YTaO4 (P21), (001) surface, 15.9 Å film; PBEsol; electron affinity 1.0 eV
α-Al2O3(0001), 8.7 Å thin film; r2SCAN+D4; electron affinity 1.3 eV [expt.: Al2O3 (phase not stated): electron affinity = 1.35 eV]
ordered Sb2Se0.5Te2.5 (C2/m), freestanding sheet, 2-layer; r2SCAN; electron affinity 4.3 eV
S2SeZn3(100) (Imm2), 3.9 Å thin film; PBE+D4; electron affinity 3.2 eV
CdSn5O6 (Pmm2), sheet, 2 layers; rVV10 (remark: doubtful); electron affinity 3.5 eV
ordered SnS0.25Se0.5Te0.25 (Pm), freestanding sheet, 2-layer; RPBE (remark: doubtful); electron affinity 3.7 eV
β-N4Sn3(0001), 8.6 Å thin film; rev-vdW-DF2; electron affinity 5.9 eV
GaInO3(0001) (R-3), 14.1 Å thin film; PBEsol; electron affinity 4.5 eV
tetragonal BiBrO (P4/nmm), freestanding sheet, 3-layer; PBEsol+D3; electron affinity 4.9 eV
HfS6Sn2 (R-3), freestanding sheet, 2-layer; PBE; electron affinity 5.8 eV
ordered CdS0.5Se0.5(11-20) (P3m1), 8.4 Å thin film; optB86b-vdW; electron affinity 4.4 eV
Al3AsP2(100) (Pmn21), 9.9 Å thin film; HSE06@PBE; electron affinity 4.3 eV
CaMgSi (Pnma), (001) surface, 16.5 Å film; r2SCAN+D3(BJ); electron affinity 2.4 eV
r-BN (R3m), freestanding sheet, 3-layer; vdW-DF2 (remark: doubtful); electron affinity 1.6 eV [expt.: BN (cubic, F-43m): electron affinity = -0.3 eV]
PbSSeSn(11-20) (P3m1), 8.2 Å thin film; r2SCAN; electron affinity 3.7 eV
ordered Hg0.5Zn0.5Se0.5Te0.5(11-20) (R3m), 8.6 Å thin film; revPBE; electron affinity 3.9 eV